| Formula | Symmetry | Functional | Result |
|---|---|---|---|
| BaCa<sub>4</sub>Pd<sub>2</sub> | Ima2, No. 46 | r2SCAN | barium 5d density of states at the Fermi energy per eV per barium atom 1.16; calcium 3d density of states at the Fermi energy per eV per calcium atom 0.46; palladium 4d density of states at the Fermi energy per eV per palladium atom 0.073 |
| YPdGa5 | P4/mmm | r2SCAN | mean Bader charge on yttrium atoms 1.52 e; mean Bader charge on palladium atoms -0.95 e; mean Bader charge on gallium atoms -0.11 e |
| La<sub>2</sub>IrPd<sub>3</sub>Ga<sub>4</sub> | P-4m2, No. 115 | r2SCAN | shortest Ir–Ga bond length 2.52 Å; shortest Pd–Ga bond length 2.52 Å; shortest La–Pd bond length 3.32 Å |
| YSnTe | P4/nmm, No. 129 | r2SCAN+rVV10 | number of electrons in occupied 5p states per Te atom 4.5; normalized first moment of the occupied Te 5p projected density of states about E<sub>F</sub> -2.66 eV |
| NdDy<sub>3</sub>S<sub>6</sub> | P2<sub>1</sub>/m, No. 11 | r2SCAN shifted to the HSE06 gap | n(589 nm) at 5° from the a axis 2.65; b-axis refractive index at 589 nm 2.69; refractive index (589 nm, nearly ⊥ ab plane) 2.69 |
| PdAu<sub>2</sub>Ga<sub>8</sub> | C2/m, No. 12 | r2SCAN | Ga–Ga nearest-neighbor distance 2.52 Å; shortest Pd–Ga bond length 2.53 Å; shortest Au–Ga bond length 2.63 Å |
| Ca<sub>4</sub>MgPd<sub>3</sub> | I4/mcm, No. 140 | r2SCAN | shortest Mg–Pd bond length 2.79 Å; Pd–Pd nearest-neighbor distance 2.91 Å; shortest Ca–Pd bond length 3.01 Å |
| PdP<sub>2</sub> | Pa-3, No. 205 | r2SCAN | m*<sub>DOS</sub> (electrons) 0.47 m0; effective density of states in the conduction band at room temperature 8.1e+18 per cm³; energy separation to the next conduction band 0.00 eV; hole mass 0.19 m0; m<sub>h</sub>* (DOS) 1.1 m0; VB effective density of states at room temperature 3e+19 per cm³ |
| Ag<sub>2</sub>MgF<sub>5</sub> | Pbcn, No. 60 | r2SCAN | shortest Mg–F bond length 1.96 Å; shortest Ag–F bond length 2.17 Å |
| Cu<sub>3</sub>CrS<sub>4</sub> | P-43m, No. 215 | r2SCAN | local magnetic moment on Cu -0.07 Bohr magnetons; local magnetic moment on Cr 1.35 Bohr magnetons; local magnetic moment on S -0.05 Bohr magnetons |
| NiTa<sub>2</sub>Te<sub>2</sub>O<sub>10</sub> | P-1, No. 2 | r2SCAN+U | elastic modulus c<sub>24</sub> -16.0 GPa; elastic modulus c<sub>25</sub> -11.3 GPa; elastic modulus c<sub>26</sub> -19.4 GPa; elastic modulus c<sub>34</sub> 1.2 GPa; elastic modulus c<sub>35</sub> 40.8 GPa; elastic modulus c<sub>36</sub> 1.9 GPa |
| Cu<sub>2</sub>Zn<sub>8</sub>Ga | C2/m, No. 12 | r2SCAN | real part of the dielectric function at 633 nm -22; absorptive part ε<sub>2</sub> of the complex permittivity for 633 nm light 44 |